crystal; symmetry; functional; remark; shortest distance between two atoms [Å]
Sn2Si5C; Cm; r²SCAN; -; 1.891
Ca4PBr5; C2/m; HSE; -; 2.828
Zr2MoN3; C2/m; r²SCAN; -; 2.190
BaV2O6 (barium metavanadate); C2/m; GGA-PBEsol; -; 1.624
ordered Mg0.2Cd0.2Zn0.6Te; Cm; HSE; -; 2.661
ordered Hf0.5Ti0.5Ni; P21/m; r²SCAN; -; 2.481
SrCu3Ge2; C2/m; r²SCAN; -; 2.379
BaTiO3 (barium metatitanate); C2/c; HSE; -; 1.734
CoPt3Ni2 intermetallic; C2/m; r²SCAN; -; 2.582
Pb2RuBiO6 (lead ruthenium bismuth oxide); P21/c; HSE; not the ground state; 1.941
Cu3F2O2; P21/c; HSE; -; 1.893
Ba2SrWO6 (barium strontium tungsten oxide); C2/m; HSE; -; 1.921
Sr2AgAl intermetallic; P21/m; r²SCAN; -; 2.639
CaAuInGa intermetallic; C2/m; r²SCAN; -; 2.683
Cu2HgSSe3Si; Cm; HSE; -; 2.147
Ba3Pd2Cu2 intermetallic; C2/m; r²SCAN; -; 2.515
AgMnBr3; C2/m; HSE; -; 2.630
Hf2PdSi2; C2/m; r²SCAN; -; 2.333
Ge2SnTe4; C2/m; r²SCAN; -; 2.824
FeAuSb4 (iron gold antimonide); P21/c; GGA-PBEsol; -; 2.473
NbO2 (niobium(IV) oxide); P21/c; r²SCAN; -; 1.923
BaCaNi intermetallic; P21/m; r²SCAN; -; 2.439
Zr2RhAu6 intermetallic; C2/m; r²SCAN; -; 2.725
Tl2Te3 (dithallium tritelluride); C2/c; r²SCAN; -; 2.830
Ba5Mg intermetallic; C2/m; GGA-PBEsol; -; 3.616
HfMnO4; P2/c; HSE; not the ground state; 1.836
Ag2Cu3Al intermetallic; P2/m; r²SCAN; -; 2.512
LuYO4 (lutetium yttrium oxide); Cm; HSE; -; 1.444
SrGaTaO5 (strontium gallium tantalum oxide); C2/c; HSE; -; 1.841
Mg4Pt2Ga3; C2/m; r²SCAN; -; 2.581
Sc2V2O7 (scandium vanadium oxide); C2/m; HSE; -; 1.737
Ni5As (nickel arsenide); C2/m; r²SCAN; -; 2.279